Within DFT-HSE06, Si on the As site (Si_{As}) (next to 1 As and 3 Pd) in As₈IrPd₃ [R3̄] (1 in 16) is found to have an energy of substitution of 0.54 eV.

Within SevenNet-l3i5 (machine-learned potential), Au on the Zn site (Au_{Zn}) in AlCu₄Zn₄ [I4/mmm] (1 in 12) is found to have an energy of substitution of -0.27 eV.

Within DFT-r2SCAN, Ga on the Ge site (Ga_{Ge}) in Cu₂GeSe₄Sr [Ama2] (1 in 4) is found to have an energy of substitution of -0.72 eV.

Sb on the Se site (Sb_{Se}) (site 2 of 2) in SSe₂ [P2₁] (1 in 24) was studied in r²SCAN+D3(BJ), where its energy of substitution equals 0.36 eV.

Ti on the Nb site (Ti_{Nb}) in C40 Ge₂Nb (1 in 9) was studied in DFT-HSE06, where its energy of substitution equals -0.19 eV.

Within r²SCAN+SOC, B on the Ge site (B_{Ge}) (site 2 of 2) in Ag₄CdGe₂S₇ [Cc] (1 in 4) (remark: doubtful: it includes the strain energy of another functional's geometry) is found to have an energy of substitution of 0.83 eV.

Within DFT-HSE06, Ge on the As site (Ge_{As}) in As₂Sc₃Se [C2/m] (1 in 10) is found to have an energy of substitution of 1.21 eV.

Within DFT-PBEsol, W on the Ta site (W_{Ta}) in Co₃Ta [I4/mmm] (1 in 8) is found to have an energy of substitution of 0.44 eV.

Within PET-OMat-S (machine-learned potential), Al on the Si site (Al_{Si}) in C₃Si₂Ti [Imm2] (1 in 10) is found to have an energy of substitution of 1.18 eV.

Sn on the In site (Sn_{In}) in As₃BGaIn [Imm2] (1 in 5) was studied in DFT-PBEsol, where its energy of substitution equals 0.68 eV.

Within DFT-HSE06, Lu on the Sn site (Lu_{Sn}) in fluorite-type PtSn₂ (1 in 16) is found to have an energy of substitution of -1.96 eV.

Hg on the Ga site (Hg_{Ga}) in GaS [R3̄m] (1 in 14) was studied in rMS-RPBEl (remark: doubtful: it includes the strain energy of another functional's geometry), where its energy of substitution equals 1.85 eV.

As on the Sb site (As_{Sb}) (4-fold site) in Ca₂IrNi₄Sb₃ [C222] (1 in 9) was studied in DFT (LDA) (remark: doubtful: it includes the strain energy of another functional's geometry), where its energy of substitution equals -0.28 eV.

Zr on the Ta site (Zr_{Ta}) in Al₂Mo₄TaW [R3̄m] (1 in 4) was studied in MS-PBEl (remark: doubtful: it includes the strain energy of another functional's geometry), where its energy of substitution equals 0.56 eV.

Within DFT-PBEsol, Ba substituting for Ta in theta-TaN [P-6m2] (1 in 18) is found to have an energy of substitution of 7.70 eV.

Ti on the Se site (Ti_{Se}) (site 2 of 2) in beta-O₂Se (1 in 8) was studied in rVV10, where its energy of substitution equals -6.03 eV.

Ir on the Al site (Ir_{Al}) in chalcopyrite AgAlS₂ (1 in 8) was studied in DFT-r2SCAN, where its energy of substitution equals 4.82 eV.

Within SOGGA, O on the F site (O_{F}) (site 4 of 6) in AgF₁₂Ta₂ [P1̄] (1 in 24) (remark: doubtful: it includes the strain energy of another functional's geometry) is found to have an energy of substitution of 2.58 eV.

Within DFT-PBEsol, Ag substituting for In in Ni3In [P63/mmc] (1 in 6) is found to have an energy of substitution of 1.45 eV.

Sr on the Ca site (Sr_{Ca}) in CaH₃Rb [Pm3̄m] (1 in 8) was studied in PET-OMat-S (machine-learned potential), where its energy of substitution equals 0.31 eV.

Within r²SCAN+SOC, Nb on the Ta site (Nb_{Ta}) in AlCoIrTa [P4mm] (1 in 8) (remark: doubtful: it includes the strain energy of another functional's geometry) is found to have an energy of substitution of 0.09 eV.

Within r²SCAN+SOC, In substituting for Mg in MgZnGaAl2 [I4mm] (1 in 5) is found to have an energy of substitution of 0.53 eV.

Re on the Cu site (Re_{Cu}) (site 2 of 2) in kesterite Cu₂GeTe₄Zn (1 in 8) was studied in MACE-MPA-0 (machine-learned potential), where its energy of substitution equals 2.65 eV.

Within DFT (LDA), Nb on the Pt site (Nb_{Pt}) (next to 3 Se and 3 Te) in ordered PtSe₁.₂Te₀.₈ [P3̄m1] (1 in 20) (remark: doubtful: it includes the strain energy of another functional's geometry) is found to have an energy of substitution of 0.64 eV.